First-principles data

Within r²SCAN, the cubic CoInIrSc(110) surface (F-43m) (4.4 Å thin film) is found to have a nearest-neighbor distance averaged over all atoms of 2.555 angstrom, a z_max − z_min of the slab's atomic positions of 2.833 angstrom and a smallest interatomic separation of 2.499 angstrom. the orthorhombic Mn2Pt5Zn(100) surface (Pbam) (8.1 Å thin film) was studied in r²SCAN, where its nearest-neighbor distance averaged over all atoms equals 2.606 angstrom, its z_max − z_min of the slab's atomic positions equals 7.531 angstrom and its smallest interatomic separation equals 2.528 angstrom. Within r²SCAN, the monoclinic Au3Ga2Y(001) surface (C2/m) (12.7 Å thin film) is found to have a nearest-neighbor distance averaged over all atoms of 2.627 angstrom, a z_max − z_min of the slab's atomic positions of 11.12 angstrom and a smallest interatomic separation of 2.459 angstrom. the monoclinic C4HfW3(010) surface (C2/m) (4.7 Å thin film) was studied in r²SCAN, where its nearest-neighbor distance averaged over all atoms equals 2.087 angstrom, its z_max − z_min of the slab's atomic positions equals 3.164 angstrom and its smallest interatomic separation equals 2.035 angstrom. the monoclinic Br6K2V(001) surface (C2/m) (11.8 Å thin film) was studied in HSE, where its nearest-neighbor distance averaged over all atoms equals 2.670 angstrom, its z_max − z_min of the slab's atomic positions equals 9.546 angstrom and its smallest interatomic separation equals 2.389 angstrom. Within GGA-PBEsol, the tetragonal InNp2Pd2(100) surface (P4/mbm) (3.8 Å thin film) (remark: not the ground state) is found to have a nearest-neighbor distance averaged over all atoms of 2.749 angstrom, a z_max − z_min of the slab's atomic positions of 2.275 angstrom and a smallest interatomic separation of 2.718 angstrom. Within r²SCAN, the monoclinic Ge4Ir2Ni(110) surface (C2/m) (10.1 Å thin film) is found to have a nearest-neighbor distance averaged over all atoms of 2.359 angstrom, a z_max − z_min of the slab's atomic positions of 9.066 angstrom and a smallest interatomic separation of 2.301 angstrom. The (110) surface of MnFeAl2 (Cmcm) (12.2 Å film) was studied in GGA-PBEsol, where its nearest-neighbor distance averaged over all atoms equals 2.478 angstrom, its z_max − z_min of the slab's atomic positions equals 10.61 angstrom and its smallest interatomic separation equals 2.407 angstrom. The (100) surface of SrIr2In2 (I4/mmm) (9.0 Å film) was studied in r²SCAN, where its nearest-neighbor distance averaged over all atoms equals 2.682 angstrom, its z_max − z_min of the slab's atomic positions equals 6.988 angstrom and its smallest interatomic separation equals 2.397 angstrom. the cubic Ga6La2Ni(110) surface (Fm-3m) (6.2 Å thin film) was studied in r²SCAN, where its nearest-neighbor distance averaged over all atoms equals 2.592 angstrom, its z_max − z_min of the slab's atomic positions equals 5.687 angstrom and its smallest interatomic separation equals 2.316 angstrom. Within HSE06+D3, a 2D sheet of rhombohedral ordered Hf0.75Ti0.25Se2 (R-3m) (2L) is found to have a nearest-neighbor distance averaged over all atoms of 2.606 angstrom, a thickness d from the bottommost to the topmost atom of 9.614 angstrom and an average interlayer distance d of 6.464 angstrom. Within r²SCAN, the tetragonal LaOSn(100) surface (P4/nmm) (6.1 Å thin film) is found to have a nearest-neighbor distance averaged over all atoms of 2.515 angstrom, a z_max − z_min of the slab's atomic positions of 4.073 angstrom and a smallest interatomic separation of 2.268 angstrom. Within r²SCAN+D3(BJ), a sheet of ZrSeTe (Cm) (2 layers) is found to have a nearest-neighbor distance averaged over all atoms of 2.750 angstrom, a thickness d from the bottommost to the topmost atom of 10.24 angstrom and an average interlayer distance d of 6.547 angstrom. the tetragonal AgMgRbTe2(100) surface (I-4m2) (6.7 Å thin film) was studied in HSE, where its nearest-neighbor distance averaged over all atoms equals 2.908 angstrom, its z_max − z_min of the slab's atomic positions equals 5.253 angstrom and its smallest interatomic separation equals 2.682 angstrom. The (110) surface of HfZr4N (P-1) (11.1 Å film) was studied in r²SCAN, where its nearest-neighbor distance averaged over all atoms equals 2.363 angstrom, its z_max − z_min of the slab's atomic positions equals 10.27 angstrom and its smallest interatomic separation equals 2.138 angstrom. the trigonal Co2CuNi(11-20) surface (P3m1) (4.9 Å thin film) was studied in GGA-PBEsol, where its nearest-neighbor distance averaged over all atoms equals 2.372 angstrom, its z_max − z_min of the slab's atomic positions equals 3.640 angstrom and its smallest interatomic separation equals 2.342 angstrom. Within r²SCAN+D3(BJ), a sheet of TaSe2 (R-3m) (3 layers) is found to have a nearest-neighbor distance averaged over all atoms of 2.591 angstrom, a thickness d from the bottommost to the topmost atom of 16.09 angstrom and an average interlayer distance d of 6.411 angstrom. A 2D sheet of monoclinic AsGe3P2 (C2/m) (layer number N = 1) was studied in r²SCAN+D3(BJ), where its nearest-neighbor distance averaged over all atoms equals 2.351 angstrom, its thickness d from the bottommost to the topmost atom equals 4.825 angstrom, its unit-cell parameter a equals 3.657 angstrom and its b-axis length equals 21.41 angstrom. the tetragonal Hf4MoPd3(110) surface (P4/mmm) (6.9 Å thin film) was studied in r²SCAN, where its nearest-neighbor distance averaged over all atoms equals 2.763 angstrom, its z_max − z_min of the slab's atomic positions equals 4.632 angstrom and its smallest interatomic separation equals 2.676 angstrom. the orthorhombic Mo6Ti(001) surface (Fmmm) (15.4 Å thin film) was studied in r²SCAN, where its nearest-neighbor distance averaged over all atoms equals 2.672 angstrom, its z_max − z_min of the slab's atomic positions equals 13.12 angstrom and its smallest interatomic separation equals 2.635 angstrom. Within r²SCAN, the orthorhombic CCsNSe(010) surface (Pnma) (9.5 Å thin film) is found to have a nearest-neighbor distance averaged over all atoms of 1.829 angstrom, a z_max − z_min of the slab's atomic positions of 6.495 angstrom and a smallest interatomic separation of 1.181 angstrom. Within r²SCAN, the (11-20) surface of Sc4InGeC2 (P-6m2) (6.6 Å film) is found to have a nearest-neighbor distance averaged over all atoms of 2.302 angstrom, a z_max − z_min of the slab's atomic positions of 4.834 angstrom and a smallest interatomic separation of 2.117 angstrom. Within r²SCAN, the (110) face of Z phase (CrNNb) (4.2 Å thin film) is found to have a nearest-neighbor distance averaged over all atoms of 2.065 angstrom, a z_max − z_min of the slab's atomic positions of 2.345 angstrom and a smallest interatomic separation of 2.028 angstrom. The (101) surface of Y2Sb (P4/nmm) (11.7 Å film) was studied in r²SCAN, where its nearest-neighbor distance averaged over all atoms equals 3.108 angstrom, its z_max − z_min of the slab's atomic positions equals 10.30 angstrom and its smallest interatomic separation equals 2.957 angstrom. Within r²SCAN, the orthorhombic O4TiV(100) surface (Pmma) (5.7 Å thin film) is found to have a nearest-neighbor distance averaged over all atoms of 1.808 angstrom, a z_max − z_min of the slab's atomic positions of 4.613 angstrom and a smallest interatomic separation of 1.730 angstrom. Within r²SCAN, the trigonal C4NbSiTi2(11-20) surface (P3m1) (6.5 Å thin film) is found to have a nearest-neighbor distance averaged over all atoms of 1.925 angstrom, a z_max − z_min of the slab's atomic positions of 4.931 angstrom and a smallest interatomic separation of 1.790 angstrom. Within r²SCAN, the tetragonal AgCu2Pt(100) surface (I4/mmm) (4.0 Å thin film) is found to have a nearest-neighbor distance averaged over all atoms of 2.537 angstrom, a z_max − z_min of the slab's atomic positions of 2.678 angstrom and a smallest interatomic separation of 2.493 angstrom. The (110) face of monoclinic potassium tetrafluoropalladate(II) (C2/m) (15.0 Å thin film) was studied in HSE, where its nearest-neighbor distance averaged over all atoms equals 2.159 angstrom, its z_max − z_min of the slab's atomic positions equals 13.90 angstrom and its smallest interatomic separation equals 1.952 angstrom. A (001)-cut slab of Br6Tl2Zr (thickness ≈ 12 Å, indices referred to the ordered cell, Cl substituted for the outermost Br) was studied in GGA-PBEsol, where its nearest-neighbor distance averaged over all atoms equals 2.712 angstrom, its thickness d from the bottommost to the topmost atom equals 9.725 angstrom and its substituent–host NN distance in the slab equals 2.384 angstrom. the tetragonal AuFePd2(110) surface (P4/mmm) (7.8 Å thin film) was studied in GGA-PBEsol, where its nearest-neighbor distance averaged over all atoms equals 2.595 angstrom, its z_max − z_min of the slab's atomic positions equals 6.086 angstrom and its smallest interatomic separation equals 2.480 angstrom. the tetragonal PtSiZr4(101) surface (P4/mcc) (6.2 Å thin film) was studied in r²SCAN, where its nearest-neighbor distance averaged over all atoms equals 2.729 angstrom, its z_max − z_min of the slab's atomic positions equals 4.744 angstrom and its smallest interatomic separation equals 2.661 angstrom. Within r²SCAN, the (11-20) surface of TaMoN2 (P-3m1) (4.3 Å film) is found to have a nearest-neighbor distance averaged over all atoms of 2.111 angstrom, a z_max − z_min of the slab's atomic positions of 2.733 angstrom and a smallest interatomic separation of 2.097 angstrom.